{"formula": "ZnS (wurtzite), Ca content 33.3% of cation sites", "case": "zero stress, one Zn32Ca16S48 special quasirandom structure (SQS)", "xc": "LDA", "remark": "not checked against measurements", "longitudinal sound speed along c at open circuit [km/s]": 4.83}
{"formula": "ZnO (wurtzite), Sc content 8.33% of cation sites, compensating cation vacancies 4.17% of cation sites", "case": "zero stress, one Zn42Sc4O48 special quasirandom structure (SQS)", "xc": "HSE06", "remark": "not checked against measurements", "longitudinal sound speed along c at open circuit [km/s]": 5.67}
{"formula": "wurtzite ZnO with 25% Na and 25% B on the cation sublattice", "case": "zero stress, one Zn24Na12B12O48 special quasirandom structure (SQS)", "xc": "LDA", "remark": "not checked against measurements", "longitudinal sound speed along c at open circuit [km/s]": 5.43}